Ba2SnPbO6, thin film exposing the (100) face, about 9 Å thick, with S for the outermost O
functional: HSEsol
theoretical band gap Eg: 1.00 eV

In2Al2AsSb3 (space group Pmm2), Ti substituting for In (next to 2 As and 2 Sb), 1 in 8
functional: DFT (PBEsol)
substitution energy: 0.67 eV

FeOCl-type zirconium nitride iodide
functional: PBE+D3(BJ)
cell volume per atom: 23.9 Å^3/atom

β-silicon nitride, (0001)-oriented surface, 5.9 Å film
functional: vdW-DF
electron affinity χ: 3.91 eV
measured: Si3N4 (amorphous): electron affinity = 2.1 eV

ordered Sb2S0.5SeTe1.5, point defect Br_{Se} (6-fold site) in a sheet, 1 in 4
functional: HSE06 hybrid DFT
remark: doubtful
theoretical width of the largest electronic gap close to EF: 0.633 eV
total spin moment per cell: 0.000 Bohr magnetons
highest spin magnetic moment among all atomic sites: 0.000 Bohr magnetons

LiAgCl2 (space group P4/mmm)
functional: PET-OMAD-S (machine-learned potential)
E_f: -1.12 eV per atom

SnGeBr2I2 (space group P2/m), Bi substituting for Sn, 1 in 4
functional: PET-MAD-S 1.6 (machine-learned potential)
remark: doubtful: it includes the strain energy of another functional's geometry
substitution energy: 0.89 eV

ordered In0.5Ga0.25Al0.25P (space group Cm), point defect C_{P} (site 4 of 8), 12.5% C
functional: r2SCAN meta-GGA
theoretical width of the largest electronic gap close to EF: 1.377 eV
theoretical HOMO-LUMO energy gap ΔEHL: 0.000 eV
measured: undoped In0.5Ga0.25Al0.25P (alloy, F-43m): band gap = 2.25 eV (disordered alloy, at direct-indirect crossover composition)

NbWS2Se2 (space group Cm), isolated sheet, 2 layers
functional: PBE+D3(BJ)
cleavage energy Ecl: 0.66 J m-2

WAl4 (space group I4/m), point defect Mo_{W}, 1 in 5
functional: DFT (PBE)
substitution energy: -0.53 eV

YTe (yttrium monotelluride) (space group P63/mmc), (11-20)-oriented surface, 6.4 Å film
functional: DFT (PBE)
average DOS within approximately ±0.2 eV of the Fermi level: 0.816 states/eV per atom

PbSi2C3 (space group Imm2), point defect Ga_{Si}, 1 in 10
functional: r2SCAN meta-GGA
remark: doubtful: the moment doesn't fit the electron count, so bands are partly filled on this k-mesh
total spin moment per cell: 0.772 Bohr magnetons
highest spin magnetic moment among all atomic sites: 0.099 Bohr magnetons

HfTiNbN3 (space group I4mm), (110)-oriented surface, 4.4 Å film
functional: DFT (PBEsol)
work function φ: 2.99 eV

AlIn3N4 (space group P-43m), neutral O interstitial, 32-atom cell
functional: HSEsol
theoretical width of the largest electronic gap close to EF: 1.321 eV
theoretical HOMO-LUMO energy gap ΔEHL: 1.321 eV

Ag2F (silver subfluoride) (space group P-3m1)
functional: DFT (PBE)
remark: doubtful: it includes the strain energy of another functional's geometry
E_f: -0.62 eV per atom
measured: formation enthalpy = -210.9 kJ/mol (298 K)

Mg2ZnO3 (space group P-6m2), point defect Cu_{Mg} (site 3 of 3), 1 in 16
functional: r2SCAN meta-GGA
lattice constant a: 3.483 Å
unit-cell edge length c: 12.66 Å
mean dopant-site bond length (CN = 5): 2.059 Å
change in average atomic volume: 0.021 %

ordered In0.5Al0.5Se0.5Te0.5 (space group P3m1), isolated sheet, 1 layer
functional: r2SCAN meta-GGA
remark: doubtful
electron affinity χ: 4.11 eV

La5Sb3 (space group P63/mcm), point defect Y_{La} (8-fold site), 1 in 20
functional: r2SCAN meta-GGA
lattice constant a: 9.550 Å
unit-cell edge length c: 6.668 Å
mean dopant-site bond length (CN = 8): 3.344 Å
change in average atomic volume: -0.839 %

β-tin, (001)-oriented surface, 11.1 Å film
functional: DFT (PBEsol)
remark: doubtful
average DOS within approximately ±0.2 eV of the Fermi level: 0.448 states/eV per atom

Al4SiO8 (space group C2/m), (001) surface, 7.4 Å film
functional: DFT (PBEsol)
electron affinity χ: 4.14 eV

PdNiSi2 (space group Pmn21), (100) surface, 10.2 Å film
functional: DFT (PBEsol)
work function φ: 4.76 eV

HfS3, sheet
functional: DFT (PBEsol)
VBM depth below vacuum: 5.88 eV

NiAl5 (space group C2/m), point defect Ge_{Al} (site 1 of 3), under +4.5% of biaxial strain in the (001) plane ({111} on the underlying cubic axes), 3.33% Ge
functional: rev-vdW-DF2
average DOS within approximately ±0.4 eV of the Fermi level: 0.397 states/eV per atom

WHf3Se8 (space group Pmm2)
functional: r²SCAN+D3(BJ)
average DOS within approximately ±0.4 eV of the Fermi level: 0.327 states/eV per atom